DFT results

Formula & System & Theory & Remark & Result \\
\hline
pristine monoclinic ZrO$_2$($\bar{1}$11) & C atom (in C4H9S; bonded to 2 H, C and S) of reacted BuSH (split into C4H9S (on Zr) and H (on O)), coverage = 0.75/nm2 & HSE06 ΔSCF on r2SCAN+rVV10 geometries & not checked against measurements; other products may be lower & core-level C 1s binding-energy shift (relative to C bonded to 2 H, C and S in gaseous BuSH) -1.33 eV \\
dried a-SiO$_2$ slab with a free OH coverage of 1.4 nm⁻² and strained Si exposed at the surface & C atom (bonded to H and 2 C; one of 5 alike) of intact adsorbed SiPh(OMe)3, coverage = 0.69/nm2 & HSE06 ΔSCF on r2SCAN+rVV10 geometries & not checked against measurements; one small patch, and a learned potential made the glass; the surface is metastable, as it has a lower form; at best metastable, as a reacted form is lower & core-level C 1s binding-energy shift (relative to C bonded to H and 2 C in gaseous SiPh(OMe)3, a mean over 5 such atoms) 0.75 eV \\